DFT results

Task: estimate the r²SCAN result for an O atom (bonded to 3 In; 2.21 Å from the defect) at an O vacancy (charge 0; the missing O was bonded to 3 In and 1 Zn; nearest metals In at 1.5 Å, In at 2.0 Å, Zn at 2.8 Å, In at 2.8 Å and In at 3.3 Å) in amorphous InGaZnO4 of low density (5.24 g/cm³) (remark: not checked against measurements; a learned potential made the glass; with the core hole its sign may differ).
Answer: initial-state O 1s binding-energy shift (relative to its element's mean in the defect-free film) -0.27 eV and initial-state O 1s binding-energy shift (relative to the same atom without the defect) -0.11 eV

Task: estimate the r²SCAN result for an O atom (bonded to 2 In and 1 Ga; 3.46 Å from the defect) at interstitial H (charge +1; as a hydroxyl; nearest metals Zn at 2.5 Å, In at 2.6 Å, Ga at 2.6 Å, In at 2.7 Å and In at 3.0 Å) in amorphous mixed oxide of indium, gallium and zinc in the atomic proportions 4:1:1 (remark: not checked against measurements; a learned potential made the glass; without the cell's charged background, about 0.2 eV higher per unit of positive charge; with the core hole its sign may differ).
Answer: initial-state O 1s binding-energy shift (relative to its element's mean in the defect-free film) -0.49 eV and initial-state O 1s binding-energy shift (relative to the same atom without the defect) -0.08 eV

Q: What does r²SCAN give for an O atom (bonded to 4 Zn; 3.68 Å from the defect) at interstitial H (charge +1; as a hydroxyl; nearest metals Zn at 2.5 Å, Zn at 2.6 Å, Zn at 2.6 Å, Zn at 2.7 Å and Zn at 2.7 Å) in amorphous InZnO_x (In/Zn = 1/1) (remark: not checked against measurements; a learned potential made the glass; the structure isn't a minimum in HSE06; includes a lasting rearrangement of the glass; without the cell's charged background, about 0.2 eV higher per unit of positive charge; with the core hole its sign may differ)?
A: The initial-state O 1s binding-energy shift (relative to its element's mean in the defect-free film) is 0.10 eV and the initial-state O 1s binding-energy shift (relative to the same atom without the defect) is 0.17 eV.

Q: What does r²SCAN give for an O atom (bonded to 2 In and 1 Ga; 2.33 Å from the defect) at an O vacancy (charge +2; the missing O was bonded to 3 In and 1 Ga; nearest metals Ga at 2.0 Å, In at 2.3 Å, In at 2.5 Å, In at 2.7 Å and In at 3.3 Å) in amorphous InGaO_x (In/Ga = 1/1) (remark: not checked against measurements; a learned potential made the glass; without the cell's charged background, about 0.2 eV higher per unit of positive charge; with the core hole its sign may differ)?
A: The initial-state O 1s binding-energy shift (relative to its element's mean in the defect-free film) is 0.29 eV and the initial-state O 1s binding-energy shift (relative to the same atom without the defect) is 0.51 eV.